DFT results

B-doped layered hexagonal AlN (16.7% of cation sites, layers held flat), epitaxial constraint: wurtzite-phase (0001), biaxial strain +2%, single quasirandom configuration, Al40B8N48; DFT (LDA) (remark: not checked against measurements); ΔE vs. wurtzite film: 283.8 meV per formula unit